Calculations on an intermediate of the gas-phase ligand exchange MoO2I2 + Al(N(CH3)2)3 → MoO2(N(CH3)2)I + Al(N(CH3)2)2I (2S+1 = 1, both reactant-side and product-side bonds present) with ωB97X-D3(BJ) yield a Mo–I separation for the bond that undergoes scission in the reaction of 2.83 angstrom, a Mayer bond index of the Mo-I bond that the reaction cleaves of 0.75, an Al–N separation for the bond that undergoes scission in the reaction of 1.96 angstrom, a Mayer bond index of the Al-N bond that the reaction cleaves of 0.58, a Mo-N bond distance (bond that forms during the reaction) of 2.15 angstrom and a Mo-N MBO (bond formed on reaction) of 0.62.